Simulation summary

Crystal, Symmetry, Method, Calculated band gap [eV]
ZrLaGe, I4/mmm, r2SCAN, 0.00